When SiH3(NMe2) adsorbed on AlN(10-10), with one F on each top Al and one H on each top N (coverage 1.08 × 10¹⁴ cm⁻², molecular state) is calculated with RPBE-D3//r2SCAN+rVV10 (remark: not checked against measurements), the adsorption energy (negative if bound) is -0.48 eV. We ran r2SCAN+rVV10//rev-vdW-DF2 on HCOOH on Mo(110) with 2.7 preadsorbed N(CH$_3$)$_2$ per nm² (in-plane cell area 1.12 nm²) (remark: the same calculation in rev-vdW-DF2 missed its lab check on clean surfaces) and found that its adsorption energy (negative if bound) is -1.82 eV and its change in adsorption energy from the clean surface (positive if weaker) is 0.11 eV. When CH$_3$CH$_2$I on Ru(0001) with 2.9 preadsorbed CH$_2$CHCH$_2$ per nm² (in-plane cell area 1.02 nm²) is calculated with optB88-vdW//rev-vdW-DF2 (remark: the same calculation in rev-vdW-DF2 missed its lab check on clean surfaces), the adsorption energy (negative if bound) is -1.19 eV and the change in adsorption energy from the clean surface (positive if weaker) is 0.21 eV. We ran ωB97M-V//r2SCAN+rVV10 on ZnEt2 adsorbed on bare anatase TiO2(001) (coverage 0.78 × 10¹⁴ cm⁻², molecular state) (remark: not checked against measurements; the real surface's reconstruction is left out; the surface is metastable, as it has a lower form; at best metastable, as a reacted form is lower in r2SCAN+rVV10; a bond of the surface opens) and found that its adsorption energy (negative if bound) is -1.56 eV.